First-principles data

crystal; case; functional; remark; core-level Hf 4f7/2 binding-energy shift (relative to the substrate's own line) [eV]; initial-state part of the Hf 4f7/2 shift (relative to the substrate's own line) [eV]; final-state (screening) part of the Hf 4f7/2 shift (relative to the substrate's own line) [eV]
HfO2 (amorphous, 6.7 surface F per nm²); "surface Hf atom (bonded to 3 O and 3 F; 2.7 Å below the adsorbate-free surface's top heavy atom) beside intact adsorbed H2O2, 0.84 nm⁻² coverage"; r2SCAN ΔSCF on r2SCAN+rVV10 geometries; "its lab check passed, but had no case like this; one small patch, and a learned potential made the glass; the surface is metastable, as it has a lower form; a bond of the surface opens; less sure for a transition metal in a compound"; 0.87; 0.62; 0.25